DFT results

Compound  Symmetry  Case  Method  Remark  Result
SnSiO4  P312  -1.5% biaxial strain in the (0001) plane  CHGNet 0.3.0 (machine-learned potential)  doubtful: the cell's symmetry or starting geometry may have kept it from a lower structure  energy relative to the unstrained cell 2.809 meV/atom; mean in-plane stress, positive in tension -1.750 GPa
Co12 Nb1 Ta1 Ti2  No. 123  -0.8% strain applied along the [100] axis  r2SCAN  -  density of states within about 0.4 eV of the Fermi level 1.002 states/eV per atom; energy relative to the unstrained cell 0.575 meV/atom; uniaxial stress, positive in tension -1.933 GPa
Ag2 O4 Si1 Zn1  No. 7  -  r2SCAN  doubtful  hole mass (harmonic mean over directions) 2.959 m_e
Pd6 Sb1 Sc1  No. 123  -  r2SCAN  -  energy of formation -0.63 eV per atom
Co3 Pd1 Pt2  No. 156  -  PBEsol  -  transverse speed of sound in a polycrystal 2.736 km/s; elastic Debye temperature 387.4 K
Be3 Hg3 Se1 Te5  No. 156  +2% axial strain along [0001] at fixed cross-section  PET-OMAD-S (machine-learned potential)  -  energy relative to the unstrained cell 3.767 meV/atom; uniaxial stress, positive in tension 2.170 GPa
Ba1 O8 P2 Se1  No. 12  -3% (001) biaxial strain  DD-r2SCANH  -  calculated band gap 5.20 eV
Cs1 I6 Mn1 Sc1  No. 149  -  PBEsol+SOC  -  largest spin moment on one atom 4.306 μB; largest orbital moment on one atom, in size 0.029 μB